Computed values

[transition-state theory on HSE06-D3(BJ)//r2SCAN+rVV10 with a ωB97M-V cluster correction] (110) surface of silicon with every outermost atom terminated by a single hydrogen atom, etch step (*Si)(*SiH)SiF2 + HF(g) → (*Si)SiF3 + *SiH2 (HF breaking the Si-Si chain bond; once the site has reacted with 1 HF), simulation cell of 1.25 nm² (remark: r2SCAN+rVV10 missed its lab check on barriers): decadic logarithm of the barrier-crossing frequency per vacant site in s⁻¹ from the gas at 1 Torr and 25 °C = -17.0, decadic logarithm of the barrier-crossing frequency per vacant site in s⁻¹ from the gas at 1 Torr and 250 °C = -8.6, decadic logarithm of the barrier-crossing frequency per vacant site in s⁻¹ from the gas at 1 Torr and 600 °C = -4.1, log10 k (k in s⁻¹, reaction from the adsorbed state, 25 °C) = -11.5, log10 k (k in s⁻¹, reaction from the adsorbed state, 250 °C) = -1.7
[transition-state theory on ωB97M-V//r2SCAN+rVV10] α-cristobalite SiO2(101) with an F coverage of 4.9 nm⁻², ligand transfer F* + AlCl2(CH3) → Cl* + AlFCl(CH3), which hands Cl to a top Si atom (originally bonded to 3 O and 1 F), surface area of 1.63 nm² per cell (remark: r2SCAN+rVV10 missed its lab check on barriers; a higher saddle may lie on the way; the products lie above the transition state): common logarithm of the reaction frequency per free site in s⁻¹ at 150 °C, gas supplied at 1 Torr = -3.4, common logarithm of the reaction frequency per free site in s⁻¹ at 250 °C, gas supplied at 1 Torr = -2.8, common logarithm of the reaction frequency per free site in s⁻¹ at 350 °C, gas supplied at 1 Torr = -2.3, log10 of the surface reaction rate constant in s⁻¹ at 150 °C, from the adsorbed state = 1.4, log10 of the surface reaction rate constant in s⁻¹ at 250 °C, from the adsorbed state = 3.4, log10 of the surface reaction rate constant in s⁻¹ at 350 °C, from the adsorbed state = 4.7